First-principles data

Crystal  Space group  System  Method  Remark  Result
a-InGaZnO (In:Ga:Zn = 2:3:1)  -  Zn atom (bonded to 4 O; 3.39 Å from the defect) at an O vacancy holding one H (charge -1; as H on metal; the missing O was bonded to 1 In and 2 Ga; nearest metals In at 1.8 Å, Ga at 1.8 Å, Ga at 2.4 Å, Zn at 2.8 Å and In at 2.9 Å)  LAK on r2SCAN geometries  such values missed their lab check; a learned potential made the glass; metals trap two of the electrons, and in HSE06 such forms are almost never as stable as charge +1; the sign means little, as η is near 1  quadrupole coupling C_Q of ⁶⁷Zn -18.8 MHz
amorphous In-Zn oxide (In:Zn = 2:1)  -  In atom (with a share of the trapped electrons; neighbours O at 2.13, 2.15, 2.18 and 2.20 Å; nearest metal In at 2.81 Å; 4.08 Å from the defect) at interstitial H (charge -1; as a hydroxyl; nearest metals In at 2.4 Å, In at 2.5 Å, In at 2.6 Å, Zn at 2.6 Å and In at 2.9 Å)  r²SCAN  a learned potential made the glass; the structure isn't a minimum in HSE06; it may ionize in a larger cell; metals trap two of the electrons, and in HSE06 such forms are almost never as stable as charge +1; includes a lasting rearrangement of the glass  gain of s electrons in the atom's sphere (relative to the same atom without the defect) 0.10
Co (cobalt)  Fm-3m  C_i–C_i defect pair, 108-site supercell, C–C distance 2.68 Å, 2 shared host neighbors, each C coordinated by 6 Co  PBEsol on rescaled r2SCAN geometries  not checked against measurements  binding energy (positive if they attract) -0.156 eV
Si–O cleavage reaction Si(CH<sub>3</sub>)(OH)<sub>2</sub>–OSi(OH)<sub>3</sub> + 2 HF in water (cluster model of low-k OSG)  -  reactants plus 3 explicit H2O, preformed etchant complex conc. 1 M, associative mechanism  LC-ωPBE-D3(BJ)/SMD//B3LYP-D4  this method missed its lab check  Gibbs energy barrier at 25 °C (largest rise from the reactants or any minimum reached first) 70.1 kJ/mol; log10 of the Eyring rate per bond in s⁻¹ (25 °C, 1 mol/L of preassociated etchant) 0.5
baddeleyite (zirconia)  -  Tc atom occupying a Zr lattice site (Tc<sub>Zr</sub>), net charge +3 e  r²SCAN  such values missed their lab check, which had only other elements  initial-state Zr 3d binding-energy shift from the perfect crystal (one atom 3.4 Å from the defect's centre) 0.64 eV; initial-state Zr 3d binding-energy shift from the perfect crystal (mean over 2 atoms 3.5 Å from the defect's centre, the 3rd highest in value of 3 sorts there) 0.47 eV; initial-state Zr 3d binding-energy shift from the perfect crystal (one atom 3.5 Å from the defect's centre, the 2nd highest in value of 3 sorts there) 0.53 eV; initial-state Zr 3d binding-energy shift from the perfect crystal (one atom 3.5 Å from the defect's centre, the highest in value of 3 sorts there) 0.59 eV; initial-state Zr 3d binding-energy shift from the perfect crystal (one atom 3.6 Å from the defect's centre, the lower in value of 2 sorts there) 0.39 eV; initial-state Zr 3d binding-energy shift from the perfect crystal (one atom 3.6 Å from the defect's centre, the higher in value of 2 sorts there) 0.49 eV
amorphous In-Ga oxide (In:Ga = 1:1)  -  In atom (with a share of the trapped electrons; neighbours O at 2.10, 2.18, 2.29, 2.35 and 2.39 Å; nearest metal In at 2.79 Å; 2.73 Å from the defect) at interstitial H (charge -1; as a hydroxyl; nearest metals Ga at 2.3 Å, Ga at 2.6 Å, In at 2.6 Å, Ga at 2.7 Å and In at 2.7 Å)  LAK ΔSCF on r2SCAN geometries  not checked against measurements; a learned potential made the glass; metals trap two of the electrons, and in HSE06 such forms are almost never as stable as charge +1; includes a lasting rearrangement of the glass; without the cell's charged background, about 0.2 eV higher per unit of positive charge  core-level In 3d binding-energy shift (relative to its element's mean in the defect-free film) -0.30 eV
ZnTe  F-43m  Na on Zn's site at the Zn core of the 30° Shockley partial, Burgers vector 1/6⟨112⟩, line along ⟨110⟩, glide plane (111), core structure: glide set, unreconstructed, one defect per 17.3 Å of line  r²SCAN  -  distance from Na to its nearest atom (in the bulk, charge -1) 2.87 Å; Löwdin charge of Na (in the bulk, charge -1) 0.58 e
polar orthorhombic (Pca21) ZrO2 with Si on 3.12% of the cation sites and Sn on 3.12% of the cation sites  -  stress-free, one quasi-random Zr30SiSnO64 cell, uniform polarization reversal through the tetragonal structure  r2SCAN+rVV10  -  mean travel of the anions relative to the cations 0.450 Å; effective charge of an anion over its travel -1.95 e
GaSb (F-43m) with O on 1.56% of the Sb sites (2.7×10²⁰ cm⁻³)  -  periodic array of neutral dopants, at the undoped r2SCAN+rVV10 lattice, site symmetry 3m, no spin-orbit coupling  TASK on r2SCAN geometries  not checked against measurements; another form is close in energy, and other methods may prefer it; one dopant per cell can't show mixed charge states  number of free carriers per dopant in the host's bands 0.00
Cu (copper)  Fm-3m  ordered alloy with As substituting for 1 of 16 Cu atoms, Cu<sub>15</sub>As (neutral, Im-3m), loaded in tension along [110] with the transverse and shear stresses relaxed  RPBE  -  true tensile stress (at 8.8% tensile strain) 3.84 GPa; true tensile stress (at 10% tensile strain) 3.53 GPa
hydroxylated hexagonal La2O3(0001), with 10.0 OH per nm²  -  N atom (in C12H29N3Ta; bonded to 2 C and Ta; one of 2 alike) of the adsorbed product of the step O-H* + Ta(NtBu)(NEt2)3 → O-Ta(NtBu)(NEt2)2* + HNEt2, coverage 0.83 per nm²  r2SCAN ΔSCF on r2SCAN+rVV10 geometries  not checked against measurements; one of several forms of this termination; the surface is metastable, as it has a lower form; the product may have lower forms; a little less sure, as it converged slowly  core-level N 1s binding-energy shift (relative to N bonded to 2 C and Ta in gaseous Ta(NtBu)(NEt2)3) -1.58 eV; final-state (screening) part of the N 1s shift (relative to N bonded to 2 C and Ta in gaseous Ta(NtBu)(NEt2)3) -0.81 eV
conversion of adsorbed HCOOH to adsorbed CHOH plus adsorbed oxygen on Ru(0001) covered beforehand by 1.3 DMBD per nm²  -  1.59 nm² cell, dmbd: 2,3-dimethylbutadiene  rev-vdW-DF2  this method missed its lab check on clean surfaces' barriers; any barrier to entering the layer is left out  energy of the transition state relative to the gas-phase reactant -0.16 eV
MoSi<sub>2</sub> (molybdenum disilicide)  I4/mmm  Cr atom occupying a Si lattice site (Cr<sub>Si</sub>), rich limits from the elemental reference phases or the onset of spontaneous vacancy formation, neglecting secondary compound phases  RPBE on r2SCAN geometries  not checked against measurements; may not be converged with the cell's size  solution energy (Mo-rich, Cr from bulk Cr) 1.56 eV; solution energy (Si-rich, Cr from bulk Cr) 2.25 eV
β-Ga2O3  C2/m  C on O's site next to Zr on Ga's site, charge -1, on the Ga site with 6 O at 1.94 to 2.08 Å and the O site with 4 Ga at 1.87 to 2.08 Å, atom: Zr with 5 O at 2.02 to 2.30 Å and 1 C at 2.10 Å, part of the defect  HSE06 ΔSCF on r2SCAN geometries  such values missed their lab check, which had only other elements  core-level Zr 3d binding-energy shift (relative to Zr on Ga's site at charge +1) -2.22 eV
TaC  Fm-3m  free-standing 0.45 nm thick (100) film, 2 atomic layers, 300 K, current along [001]  RPBE on rescaled r2SCAN geometries  not checked against measurements  ballistic conductance per width 5.65 G₀/nm; ballistic conductance per cross-sectional area 0.973 ×10¹⁵ S/m²; ratio to the bulk's ballistic conductance per area 1.05; ratio to the bulk's conductivity (at the same constant relaxation time) 0.809
gas-phase proton-transfer reaction MoI<sub>4</sub> + HCOOH → Mo(HCOO)I<sub>3</sub> + HI  -  -  ωB97M-V//ωB97X-D3(BJ)  -  Eckart tunneling factor at the highest transition state (100 °C) 1; Eckart tunneling factor at the highest transition state (200 °C) 1; Eckart tunneling factor at the highest transition state (300 °C) 1; Eckart tunneling factor at the highest transition state (400 °C) 1
AlN (aluminum nitride)  -  vanadium atom occupying an Al lattice site, ground-state configuration in each charge state  DD-r2SCAN  not checked against measurements  transition level above valence band (+2/+1) 1.64 eV; pressure coefficient of the transition level's height above the valence band (+2/+1) 3 meV/GPa; pressure coefficient of the transition level's depth below the conduction band (+2/+1) 41 meV/GPa
clean C54-TiSi<sub>2</sub>(001)  -  Ti atom (bonded to 4 O, and to 2 Si of the surface) of intact adsorbed Ti(OiPr)4, surface concentration Γ = 0.64 nm⁻²  PBEsol ΔSCF on r2SCAN+rVV10 geometries  its lab check passed, but had no case like this; the thin slab distorts; the surface is metastable, as it has a lower form; its calibration, in a metal, may not carry over; less sure for a transition metal in a compound  core-level Ti 2p3/2 binding energy (from the Fermi level, calibrated to one measured line) 455.23 eV
a-Ga-Zn-O (cation ratio Ga:Zn = 1:5)  -  O atom (bonded to 1 Ga and 3 Zn; 3.03 Å from the defect) at an O vacancy (charge +2; the missing O was bonded to 1 Ga and 2 Zn; nearest metals Zn at 2.0 Å, Zn at 2.7 Å, Ga at 2.7 Å, Zn at 2.8 Å and Zn at 3.0 Å)  HSE06 on r2SCAN geometries  such values missed their lab check; a learned potential made the glass; includes a lasting rearrangement of the glass  quadrupole coupling C_Q of ¹⁷O 2.96 MHz
ZrSi<sub>2</sub> (zirconium disilicide)  Cmcm  Cl at a vacancy trap on the Si sublattice, most stable of the nonequivalent Si vacancy sites, Cl with 10 Si and 4 Zr neighbors, including vacancy formation, Cl uptake from HCl with H<sub>2</sub> evolution, Si chemical potential set by pure Si  r2SCAN+rVV10 on rescaled r2SCAN geometries  not checked against measurements  solution energy (without zero-point energy) 1.93 eV; solution energy (with zero-point energy from r2SCAN) 1.91 eV
2H-molybdenum disulfide  -  F atom occupying a S lattice site (F<sub>S</sub>), spin-polarized, total moment 0 μB at charge state +1 and 1 μB at charge state 0  DD-r2SCAN  such values missed their lab check  relaxation energy (charge +1, from the geometry of charge 0) 0.39 eV; Huang Rhys factor (charge +1, from the geometry of charge 0) 12; effective phonon energy (charge +1, along the +1/0 configuration coordinate) 32 meV; relaxation energy (charge 0, from the geometry of charge +1) 0.29 eV; Huang Rhys factor (charge 0, from the geometry of charge +1) 13; effective phonon energy (charge 0, along the +1/0 configuration coordinate) 22 meV
4H-SiC  P63mc  Ti on Si's site next to a vacancy of C, in its lowest form at each charge  HSE06  not checked against measurements  transition level above valence band (+2/+1) 0.86 eV; pressure coefficient of the transition level's height above the valence band (+2/+1) -4 meV/GPa; pressure coefficient of the transition level's depth below the conduction band (+2/+1) 6 meV/GPa
WCl<sub>5</sub> on the fully Si–H terminated Si(110) surface  -  molecular adsorption, coverage 0.80 nm⁻²  ωB97M-V//r2SCAN+rVV10  not checked against measurements  adsorption energy (negative if bound) -0.50 eV
GaP (gallium phosphide)  -  Cd atom occupying a Ga lattice site next to a Mg atom occupying a Ga lattice site (Cd<sub>Ga</sub>–Mg<sub>Ga</sub>), ground-state configuration in each charge state  DD-r2SCAN  not checked against measurements  lowest principal value of the elastic dipole (positive if it expands the crystal) (charge -1, Fermi level at the valence band top) 3.5 eV; middle principal value of the elastic dipole (positive if it expands the crystal) (charge -1, Fermi level at the valence band top) 11.7 eV; highest principal value of the elastic dipole (positive if it expands the crystal) (charge -1, Fermi level at the valence band top) 12.3 eV